DFT results

| Formula | Symmetry | Case | Functional | Remark | Result |
|---|---|---|---|---|---|
| Ir2SrO6 | P-31m, No. 162 | uniaxially strained by +0.75% along [0001] | GGA-PBEsol | doubtful | average volume per atom 13.9 Å^3/atom |
| ordered Cd0.5Mg0.5Se0.5Te0.5 | Pmn21, No. 31 | - | DFT-LDA | - | electron band mass 0.11 m₀ |
| Li2CdGeSe3Te | Cm | - | r²SCAN | doubtful | electron band mass 0.19 m₀ |
| strontium iron niobate | Fm-3m, No. 225 | - | GGA-PBEsol | - | mean density of states in a window of roughly ±0.2 eV centred on EF 0.319 states/eV per atom; spin polarization near the Fermi level 6.47 %; largest local spin magnetic moment μ_spin 3.501 μB |
| LiNi2 | Imma | - | MACE-MPA-0 (machine-learned potential) | - | maximum zone-centre vibrational frequency of the computational cell 527.8 cm⁻¹ |
| In2S2Te | R3m | -1.5% uniaxial strain along [0001] | rev-vdW-DF2 | - | mean density of states in a window of roughly ±0.2 eV centred on EF 0.280 states/eV per atom; energy relative to the unstrained structure 0.668 meV per atom; uniaxial stress (tension positive) -0.483 GPa |
| ordered Zr0.75Ti0.25As | P3m1, No. 156 | external pressure of 2.5 GPa | HSE12 | - | mean density of states in a window of roughly ±0.2 eV centred on EF 0.247 states/eV per atom |
| SnGe2STe2 | P-3m1, No. 164 | external pressure of 1 GPa | GGA-PBEsol | doubtful | mean density of states in a window of roughly ±0.2 eV centred on EF 0.039 states/eV per atom |